## Rh3Zn2Zr (space group P-3m1, no. 164), (10-10) face, 11.3 Å film
r2SCAN+SOC results
remark: doubtful: it includes the strain energy of another functional's geometry
surface energy σ: 2.15 J m⁻²